BaSrRuO4 in I4mm; PBEsol; lattice parameter along the a axis: 3.888 Å; c: 13.05 Å; density: 6.565 g cm⁻³; mean NN distance: 2.153 Å; min. internuclear distance: 1.945 Å